Simulation summary

Task: estimate the r2SCAN+rVV10 result for trigonal O7Pb3Rb2 (space group P31m, No. 157).
Answer: atomic volume 17.7 Å^3/atom